Computed values

Crystal & Space group & experiment & Theory & Remark & Computed energy gap [eV] \\
\hline
AgZnSb & C2/m & - & HSE06 & - & 0.00 \\
C12H32CuF2N4O4 & P-1 & - & HSE06 & - & 3.58 \\
trigonal BaTaNbS$_6$ & P3, no. 143 & - & HSE06 & - & 1.80 \\
trigonal CsLiPtCl$_6$ & P312, no. 149 & - & HSE06 & - & 3.53 \\
monoclinic KCe$_2$NbO$_6$ & C2/m, no. 12 & - & HSE06 & - & 2.83 \\
monoclinic CuIrTe$_4$ & C2/m, no. 12 & - & HSE06 & - & 0.00 \\
kröhnkite-type Na$_2$Mn(SO$_4$)$_2$·2H$_2$O & - & - & HSE06 & - & 5.94 \\
monoclinic Tl$_3$Ba$_2$PaS$_6$ & C2/m, no. 12 & - & r²SCAN+rVV10 & - & 1.90 \\
hexagonal TiSnSe$_2$ & P$\bar{6}$m2, no. 187 & - & r2SCAN & - & 0.00 \\
tetragonal TaNi$_6$In & P4/mmm, no. 123 & - & r2SCAN & - & 0.00 \\
Na3BiSiO4(CO3) & P21/m & - & HSE06 & - & 4.49 \\
monoclinic KNa$_3$Zr$_2$Se$_6$ & C2/m, no. 12 & - & HSE06 & - & 2.30 \\
Y5ScAs6 & C2/m & - & HSE06 & - & 0.00 \\
KLiCdO2 & C2/m & - & r2SCAN & - & 1.87 \\
monoclinic Ba$_3$Nb$_2$S$_9$ & P2$_1$/c, no. 14 & - & HSE06 & - & 2.27 \\
trigonal GaSnTaO$_6$ & P$\bar{3}$1c, no. 163 & - & HSE06 & - & 4.53 \\
hexagonal CeReH$_9$ & P6$_3$/mmc, no. 194 & - & r2SCAN & - & 0.00 \\
Ca3Pa2PuN6 & C2/m & - & HSE06 & - & 0.00 \\
monoclinic FeCr$_2$S$_4$ (iron thiochromite) & C2/m, no. 12 & - & HSE06 & - & 1.58 \\
tetragonal MgZrSb & P4/nmm, no. 129 & - & r2SCAN & - & 0.00 \\
Cs2CdFe3F12 & C2/m & - & HSE06 & - & 1.28 \\
tetragonal TiOF (titanium(III) oxyfluoride) & P4$_1$2$_1$2, no. 92 & - & HSE06 & - & 2.65 \\
triclinic La$_{13}$Ag$_2$ & P$\bar{1}$, no. 2 & - & r2SCAN & - & 0.00 \\
triclinic Ca$_2$FeWO$_6$ & P$\bar{1}$, no. 2 & - & HSE06 & - & 1.99 \\
orthorhombic Ba$_2$InAsTe$_5$ & Cmc2$_1$, no. 36 & - & HSE06 & - & 1.34 \\
Tb(SeO3)F & P21/m & - & HSE06 & 4f levels left out & 5.49 \\
monoclinic KHIF & Cm, no. 8 & - & r²SCAN+rVV10 & - & 4.79 \\
tetragonal Mg$_3$PtAg$_2$ & P4/mmm, no. 123 & - & r2SCAN & - & 0.00 \\
cubic Au$_3$VSe$_4$ & P$\bar{4}$3m, no. 215 & - & HSE06 & - & 1.39 \\
trigonal W$_3$MoTe$_2$Se$_2$S$_4$ & P3m1, no. 156 & - & HSE06 & - & 0.00 \\
trigonal CaTa$_2$O$_6$ (calcium metatantalate) & P$\bar{3}$1m, no. 162 & CaTa2O6 (phase not stated): band gap 4.0 eV & HSE06 & - & 5.85 \\
rhombohedral RbCd$_4$AsP$_2$ & R$\bar{3}$m, no. 166 & - & HSE06 & - & 0.53 \\